Simulation summary

* cobalt substituted for tungsten at the (114)[1$\bar{1}$0] symmetrical tilt grain boundary in C11b-structured WSi$_{2}$, substitutional at the most compressed W site, one solute per 0.82 nm²: r2SCAN meta-GGA (remark: not checked against measurements) solute binding energy relative to a substitutional site in bulk WSi$_{2}$, negative if bound -0.08 eV